First-principles data

Task: estimate the DFT-r2SCAN result for an In atom (with a share of the trapped electrons; neighbours O at 2.07, 2.12 and 2.21 Å; nearest metal Ga at 2.58 Å; 1.93 Å from the defect) at an O vacancy holding one H (charge -1; as H on metal; the missing O was bonded to 2 In and 2 Ga; nearest metals In at 1.9 Å, Ga at 1.9 Å, Ga at 2.1 Å, In at 2.6 Å and Ga at 3.5 Å) in amorphous In-Ga oxide (In:Ga = 2:1) (remark: such values missed their lab check, which had only other elements; a learned potential made the glass; metals trap two of the electrons, and in HSE06 such forms are almost never as stable as charge +1).
Answer: quadrupole coupling C_Q of ¹¹⁵In -426 MHz and field-gradient asymmetry η 0.32

Q: What does DFT-r2SCAN give for an O atom (bonded to 2 In, 1 Ga and 1 Zn; 2.77 Å from the defect) at an O vacancy (charge 0; the missing O was bonded to 2 In, 1 Ga and 1 Zn; nearest metals In at 1.9 Å, Ga at 2.2 Å, Zn at 2.4 Å, In at 2.8 Å and Ga at 3.5 Å) in amorphous indium gallium zinc oxide with an atomic ratio of In:Ga:Zn = 2:3:1 (remark: such values missed their lab check; a learned potential made the glass)?
A: The quadrupole coupling C_Q of ¹⁷O is 3.14 MHz and the field-gradient asymmetry η is 0.66.

Task: estimate the DFT-r2SCAN result for interstitial H close to the a-SiO2/(-201)-oriented β-Ga2O3 interface (within amorphous SiO2, 1.6 Å off interface 2, attached to 1 O in charge state q = +1, to 1 Ga in charge state q = -1) (remark: one site in one model; shallow levels aren't counted; its depth differs with its charge).
Answer: stable charge across the gap of β-Ga2O3 1 e

Q: What does ωB97M-V/SMD//B3LYP-D4 give for the third transition state in the aqueous cleavage of the Si-Si bond of SiH2F-SiH3 (a cluster model of silicon) by F⁻ with NH4⁺ (3 further explicit waters, etchant at 1 mol/L, its parts already together, associative path; at this point: 2 H transfers)?
A: The intrinsic atomic orbital charge on the central Si is 1.45 e and the intrinsic atomic orbital charge on the leaving Si is -0.02 e.

Q: What does r2SCAN molecular dynamics give for one impact of a neutral 50 eV Ar atom on hydroxylated α-Al2O3(0001) with 15.3 bridging OH per nm² (0° incidence, line of flight 1.44 Å from H located 0.8 Å above the top and 0.95 Å from O located at the top, surface temperature 0 K, depths relative to the host's highest atom, below positive) (remark: one trajectory, not a mean)?
A: The distance from the projectile to its nearest atom (at 25.1 fs) is 1.58 Å, the distance from the projectile to its nearest atom (at 32 fs) is 1.67 Å, the distance from the projectile to its nearest atom (at 114.1 fs) is 1.76 Å, the distance from the projectile to its nearest atom (at 177.3 fs) is 2.21 Å, the distance from the projectile to its nearest atom (at 211.5 fs) is 2.34 Å and the distance from the projectile to its nearest atom (at 260.9 fs) is 3.33 Å.

Task: estimate the DFT-r2SCAN result for interstitial Ag in rutile GeO2 (space group P42/mnm) (in the lowest form on its migration path) (remark: a rival form or path lies close; not checked against measurements).
Answer: lowest principal value of the elastic dipole (positive if it expands the crystal) (charge +1, Fermi level at the valence band top) 18.2 eV, middle principal value of the elastic dipole (positive if it expands the crystal) (charge +1, Fermi level at the valence band top) 34.3 eV and highest principal value of the elastic dipole (positive if it expands the crystal) (charge +1, Fermi level at the valence band top) 34.3 eV

Q: What does DFT-PBEsol give for the band of the S-H stretch of weakly hydrogen-bonded SH bonded to Ge (mixed with the S-H stretch of SH bonded to Ge; one mode per cell) at the reacting site before the step S-H* + Hf(NMe2)4 → S-Hf(NMe2)3* + HNMe2 on Ge(100)-2×1 saturated with one SH and one H per dimer (SH groups aligned on one side of the row) (1.3 nm² surface cell)?
A: The mean length of the stretching bonds is 1.363 Å.

Task: estimate the DFT-r2SCAN result for interstitial Re in amorphous Ti38B25N37 (relaxed from the largest voids, site-averaged) (remark: not checked against measurements; a learned potential made the glass).
Answer: solution energy (against bulk Re) 0.96 eV

Task: estimate the r2SCAN+rVV10 result for the reaction O-Fe(C5H5)* + HCOOH → O-Fe(O2CH)* + CpH (co-reactant's ligand exchange; following O-H* + FeCp2 → O-Fe(C5H5)* + CpH; the grafted Fe is bonded to one O and one OH of the surface) on α-cristobalite SiO2(101) with 4.9 single Si-OH groups per nm² (1.63 nm² supercell).
Answer: H-C distance at the transition state (a bond that the reaction forms) 1.36 Å, Fe-O distance at the transition state (a bond that the reaction forms) 2.05 Å, O-H distance at the transition state (a bond that the reaction breaks) 1.29 Å, Fe-C distance at the transition state (a bond that the reaction breaks, shortest of 5) 2.12 Å, Fe-C distance at the transition state (a bond that the reaction breaks, longest of 5) 2.76 Å and lower bound on the transition state's imaginary frequency 1067 cm-1

Q: What does HSE06 on r2SCAN geometries give for an O atom (bonded to 3 Ga at 1.86 to 1.92 Å) (the higher in coupling of 2 such) in a-GaZnO (Ga:Zn = 5:1) (quenched, defect-free, sample ID 3) (remark: such values missed their lab check; a learned potential made the glass)?
A: The quadrupole coupling C_Q of ¹⁷O is 5.45 MHz.

Q: What does PBEsol on HSE06 geometries give for an interstitial H atom paired with a Si-on-Y substitution in cubic yttrium sesquioxide (space group Ia-3) (charge +1, spin 1/2, on the Y site with 6 O at a mean 2.28 Å, about C1 symmetry, nucleus: O with 1 Si at 1.67 Å and 3 Y at 2.36 to 2.54 Å, 1.67 Å from the atom with the most spin) (remark: this charge is never the stable one)?
A: The isotropic ¹⁷O hyperfine coupling a is -52.3 MHz, the axial ¹⁷O hyperfine coupling b (A∥ = a + 2b) is -9.98 MHz, the quadrupole coupling eQVzz/h of ¹⁷O is -2.84 MHz and the net spin on the atom (in its Voronoi cell) is 0.067 electrons.

Task: estimate the HSE06 (partly with r2SCAN force constants) + T-matrix result for an interstitial Mo atom in 4H-carborundum (space group P6_3mc) (4H phase, charge q = 0) (remark: not checked against measurements; from a small supercell, whose images affect the defect strongly).
Answer: lowest resonant phonon-scattering frequency (sharp or broad, from the scattering phase shifts) 6.3 THz

Q: What does binary-encounter-Bethe (BEB) theory on G0W0 levels//ωB97X-D3(BJ) give for gaseous RuH4 (name: ruthenium tetrahydride) (remark: not checked against measurements)?
A: The total electron-impact ionization cross section at 70 eV is 9.02 Å², the total electron-impact ionization cross section at 100 eV is 8.67 Å², the total electron-impact ionization cross section at 200 eV is 6.84 Å², the total electron-impact ionization cross section at 500 eV is 4.03 Å² and the total electron-impact ionization cross section at 1000 eV is 2.44 Å².

Q: What does transition-state theory with Eckart tunneling on ωB97M-V//ωB97X-D3(BJ) give for the insertion reaction Ti(CH3)Cl3 + SiF2 → Ti(SiClF2)(CH3)Cl2 in the gas phase (remark: this method missed its lab check on rates; overstated, as the saddle lies below the reactants; may be far slower at low pressure)?
A: The log10 of the reaction probability per collision (100 °C, high-pressure limit) is -6.0, the log10 of the reaction probability per collision (200 °C, high-pressure limit) is -5.9, the log10 of the reaction probability per collision (300 °C, high-pressure limit) is -5.8 and the log10 of the reaction probability per collision (400 °C, high-pressure limit) is -5.7.

Task: estimate the DFT-r2SCAN result for an O atom (bonded to 2 In and 1 Ga; to 3 In and 1 Ga without the defect; 3.19 Å from the defect) at an O vacancy (charge 0; the missing O was bonded to 1 In, 2 Ga and 1 Zn; nearest metals Ga at 1.6 Å, Ga at 1.6 Å, In at 2.2 Å, Zn at 2.4 Å and In at 3.7 Å) in amorphous indium gallium zinc oxide with an atomic ratio of In:Ga:Zn = 2:1:1 (remark: such values missed their lab check; a learned potential made the glass; the sign means little, as η is near 1).
Answer: quadrupole coupling C_Q of ¹⁷O -3.74 MHz and field-gradient asymmetry η 0.93

Task: estimate the HSE06 on r2SCAN geometries result for a Ga atom (with a share of the trapped electrons; neighbours O at 1.94, 2.01 and 2.07 Å; nearest metal Zn at 2.46 Å; 1.85 Å from the defect) at an O vacancy holding one H (charge -1; as H on metal; the missing O was bonded to 1 In, 1 Ga and 1 Zn; nearest metals Zn at 1.7 Å, Ga at 1.9 Å, In at 2.6 Å, Ga at 3.0 Å and Ga at 3.4 Å) in amorphous indium gallium zinc oxide with an atomic ratio of In:Ga:Zn = 1:2:1 (remark: such values missed their lab check; a learned potential made the glass; it may ionize in a larger cell; metals trap two of the electrons, and in HSE06 such forms are almost never as stable as charge +1).
Answer: quadrupole coupling C_Q of ⁷¹Ga -30.8 MHz and field-gradient asymmetry η 0.39

Q: What does r2SCAN+rVV10 give for Si-site In in free-standing WSi2N4 single layer?
A: The most stable charge with Fermi level in mid gap is -1 e.

Task: estimate the DD-PBE0 on HSE06 geometries result for Mo on C's site in C (space group Fd-3m) (charge -1, spin 1/2, about D2d symmetry, nucleus: C with 3 C at 1.50 Å and 1 Mo at 1.86 Å, 1.86 Å from the atom with the most spin, mean of 4 alike).
Answer: isotropic ¹³C hyperfine coupling a -13.0 MHz, axial ¹³C hyperfine coupling b (A∥ = a + 2b) 0.68 MHz and net spin on the atom (in its Voronoi cell) 0.020 electrons

Q: What does DFT-HSE06 give for an Y-on-Hf substitution paired with a Si antisite on the Hf site in hafnon (hafnium(IV) silicate) (charge 0, spin 1/2, about Cs symmetry, nucleus: Y with 8 O at 2.20 to 2.50 Å, part of the defect, 2.5 Å from the atom with the most spin) (remark: a lower, rearranged state exists; the isotropic part lacks core polarization)?
A: The isotropic ⁸⁹Y hyperfine coupling a is 2.81 MHz and the axial ⁸⁹Y hyperfine coupling b (A∥ = a + 2b) is -0.07 MHz.

Task: estimate the r2SCAN-D4/SMD//B3LYP-D4 result for the formation of H2O and Ge(OH)(GeH3)(SiH3)2 from H2O2 and GeH(GeH3)(SiH3)2 in aqueous solution (undissociated solutes at 1 mol L⁻¹ in pure water, no explicit solvent molecules) (remark: checked against only a few measurements).
Answer: Gibbs energy of reaction at 25 °C -340.7 kJ/mol

Q: What does r2SCAN+rVV10 give for the band of the Si-H stretch of SiH bonded to three Si (2 modes per cell) beside the reacting site before the step AsH3(g) → AsH2* + H* (at two bonded surface atoms (bare Ge and bare Ge)) on otherwise H-covered Si(110) (1.3 nm² cell)?
A: The harmonic wavenumber (intensity-weighted mean) is 2141 cm-1, the anharmonic wavenumber (Morse estimate) is 2061 cm-1 and the harmonic wavenumber with D in place of H is 1540 cm-1.

Q: What does ωB97M-V/SMD//B3LYP-D4 with 12 explicit outer waters give for aqueous [Ti(C5H7O2)2(H2O)2]²⁺ (octahedral, singlet, ligand bound by 4 carbonyl O; ligand, in any protonation state: acetylacetonate)?
A: The total intrinsic atomic orbital charge on the outer waters is 0.47 e.

Task: estimate the r2SCAN on HSE06 geometries result for Ir on Hf's site in monoclinic HfO2 (space group P21/c) (charge -2, spin 1/2, about C1 symmetry, nucleus: Hf with 7 O at 2.04 to 2.30 Å, 3.59 Å from the atom with the most spin) (remark: this charge is never the stable one).
Answer: net spin on the atom (in its Voronoi cell) 0.008 electrons

Task: estimate the DFT-HSE06 result for N on O's site near the interface of SiO2 on the polar faces of GaN (2.0 Å into the amorphous SiO2 from interface 2, the N face, (000-1), of GaN against SiO2, at a site bonded to 1 Ga + 1 Si) (remark: one site in one model; this method missed its lab check).
Answer: transition level above valence band of amorphous SiO2 (+1/0) 2.56 eV, transition level below conduction band of amorphous SiO2 (+1/0) 4.92 eV, transition level above valence band of GaN (0/-1) 1.97 eV, transition level below conduction band of GaN (0/-1) 1.24 eV, transition level above valence band of amorphous SiO2 (0/-1) 3.01 eV and transition level below conduction band of amorphous SiO2 (0/-1) 4.46 eV

Task: estimate the r2SCAN+rVV10//rev-vdW-DF2 result for the reaction Rh(C2H4)2(Cp)* → Rh(C2H4)2* + (Cp)* on Rh(111) precovered with 10.2 O per nm² (supercell area of 1.57 nm²) (remark: the same calculation in rev-vdW-DF2 missed its lab check on clean surfaces' barriers; the barrier may be too high, as the path starts above the reactants' lowest state; the clean surface's value is doubtful; DFT didn't follow the whole path; the slab's lower magnetic state isn't used; it binds differently on the clean surface).
Answer: energy of the transition state less that on the clean surface, both relative to the gas 1.13 eV

Q: What does rev-vdW-DF2 give for AlH3I* → AlH3* + I* on Al/Cu-terminated η2-CuAl(001) (axes b < c < a)?
A: The Al-I distance in the transition state (breaking bond) is 3.85 Å, the magnitude of the transition state's imaginary frequency (rigid slab) is 3 cm-1, the net Bader charge on the adsorbate in the transition state is -1.12 e and the zero-point correction to the forward barrier is -0.04 eV.

Q: What does PBE0-D3(BJ)//ωB97X-D3(BJ) give for the gas-phase ion-pair formation e⁻ + Co(iPr-amd)2 → Co(iPr-amd)⁺ + iPr-amd⁻ + e⁻ (iPr-amd: N,N'-diisopropylacetamidinato) (remark: not checked against measurements)?
A: The thermochemical threshold energy at 0 K is 8.15 eV.

Task: estimate the DD-PBE0 on HSE06 geometries result for a missing Ga atom paired with an In-on-Ga substitution in GaN (gallium mononitride) (charge -2, spin 1/2, about Cs symmetry, nucleus: Ga with 4 N at 1.85 to 1.99 Å, 3.84 Å from the atom with the most spin, mean of 2 alike) (remark: the isotropic part lacks core polarization).
Answer: isotropic ⁶⁹Ga hyperfine coupling a -7.93 MHz and axial ⁶⁹Ga hyperfine coupling b (A∥ = a + 2b) 0.28 MHz

Q: What does scalar-relativistic LDA give for an isolated La⁰–Re⁰ atom pair (most stable electronic state found, E = 0 for the dissociated atoms) (remark: not checked against measurements)?
A: The interaction energy (0.4 Å apart) is 8826.2 eV, the interaction energy (0.45 Å apart) is 6118.9 eV, the interaction energy (0.5 Å apart) is 4392.6 eV, the interaction energy (0.6 Å apart) is 2407.3 eV, the interaction energy (0.7 Å apart) is 1372.9 eV and the interaction energy (0.8 Å apart) is 810.3 eV.

Q: What does DFT-PBEsol give for the (11-20)-oriented 180° domain wall in AgI with the wurtzite structure (a-plane (armchair) inversion domain boundary, +3% basal-plane biaxial strain) (remark: not checked against measurements; the functionals may have ended in unlike forms of the wall)?
A: The wall energy is 33.4 mJ/m².

Q: What does harmonic transition-state theory on RPBE//rev-vdW-DF2 give for the reaction Mo((CH3)3CN)2(N(CH3)2)2* → Mo((CH3)3CN)2(CH3NCH2)(N(CH3)2)* + H* on Si-terminated tetragonal MoSi2(112) precovered with 3.6 I per nm² (supercell area of 1.65 nm²) (remark: may be too fast, as any rise to the separated fragments isn't counted; the reactant is unbound in this method, so this means little)?
A: The log10 of the forward rate constant in s⁻¹ (200 °C) is -2.2, the log10 of the forward rate constant in s⁻¹ (300 °C) is 0.5 and the log10 of the forward rate constant in s⁻¹ (400 °C) is 2.5.

Task: estimate the optB86b-vdW result for a WS2/α-In2Se3 heterostructure (monolayer on polar monolayer) (√7×√7 on 2×2 cells, rotated by 19°, the polar layer strained to fit, the polar layer's dipole away from WS2, which lies on its sixfold side) (remark: not checked against measurements).
Answer: valence band maximum relative to the vacuum above -5.889 eV and conduction band minimum relative to the vacuum above -5.620 eV